monoclinic (SBrF2)(BF4) (Cm) by r²SCAN+D3 -> calculated density 2.70 g/cc
NaMgAlF6 (P21) by DFT-r2SCAN -> calculated density 3.02 g/cc, atomization energy per atom 4.98 eV atom⁻¹
monoclinic Li2ZnGeS4 (Pc) by DFT-r2SCAN -> calculated density 2.90 g/cc, atomization energy per atom 3.58 eV atom⁻¹; vs experiment: Li2ZnGeS4 (α, orthorhombic): density = 2.922 g/cm³ (X-ray density)
tetragonal CaRhAs (I41md) by DFT-r2SCAN -> calculated density 5.78 g/cc, atomization energy per atom 4.44 eV atom⁻¹, density of states at the Fermi energy 0.52 per eV per atom
orthorhombic BaHg2ZnSe4 (I222) by r²SCAN+rVV10 -> calculated density 6.83 g/cc, energy relative to the most stable decomposition products 15 meV per atom, atomization energy per atom 2.96 eV atom⁻¹
triclinic NiMn2VO6 (P1) by r²SCAN+U+rVV10 -> calculated density 5.29 g/cc
triclinic AgNiF6 (P-1) by r²SCAN+U -> calculated density 4.85 g/cc, energy relative to the most stable decomposition products 24 meV per atom
ScPt4AuGe (P4/mmm), no spin by DFT-r2SCAN -> calculated density 15.82 g/cc, atomization energy per atom 5.64 eV atom⁻¹, density of states at the Fermi energy 0.22 per eV per atom
tetragonal K7Au6 (I4/mmm) by DFT-PBE -> calculated density 5.28 g/cc, energy relative to the most stable decomposition products 22 meV per atom, atomization energy per atom 2.14 eV atom⁻¹, density of states at the Fermi energy 0.19 per eV per atom
cubic RbFe2F6 (Fd-3m) by r²SCAN+rVV10 -> calculated density 3.75 g/cc, atomization energy per atom 4.49 eV atom⁻¹, density of states at the Fermi energy 0.86 per eV per atom
monoclinic Pr5Si3O12N (Pm) by DFT-r2SCAN -> calculated density 5.73 g/cc
orthorhombic Be2NH (Pna21) by DFT-r2SCAN -> calculated density 1.82 g/cc, energy relative to the most stable decomposition products 164 meV per atom, atomization energy per atom 4.31 eV atom⁻¹
orthorhombic TiV2Mo3B4 (Amm2) by DFT-r2SCAN -> calculated density 7.41 g/cc, energy relative to the most stable decomposition products 2 meV per atom, atomization energy per atom 6.28 eV atom⁻¹, density of states at the Fermi energy 0.29 per eV per atom
cubic ZnSO4 (P-43n) by DFT-r2SCAN -> calculated density 2.38 g/cc, energy relative to the most stable decomposition products 30 meV per atom, atomization energy per atom 4.17 eV atom⁻¹; vs experiment: ZnSO4 (Pnma): density = 3.8 g/cm³, cohesive energy = 2389 kJ/mol (atomisation enthalpy at 298 K)
KCuHfTe3 (Cmcm) by DFT-PBE -> calculated density 6.09 g/cc, atomization energy per atom 3.76 eV atom⁻¹, density of states at the Fermi energy 0.07 per eV per atom
triclinic CuWO4 (P-1) by r²SCAN+rVV10 -> calculated density 7.89 g/cc, energy relative to the most stable decomposition products -13 meV per atom, atomization energy per atom 5.82 eV atom⁻¹; vs experiment: density = 7.5 g/cm³ (298 K)